Calculated properties

| compound | symmetry | functional | electronic density of states near the Fermi level (within about 0.2 eV) [states/eV per atom] | arithmetic mean of the Voigt and Reuss shear moduli [GPa] | aggregate Young's modulus Y (VRH) [GPa] | elastic tensor component C11 [GPa] | elastic tensor component C12 [GPa] | elastic tensor component C13 [GPa] |
|---|---|---|---|---|---|---|---|---|
| Ni2CuAl3 | P-3m1 | GGA-PBEsol | 0.257 | 75.23 | 195.3 | 294.4 | 114.1 | 77.94 |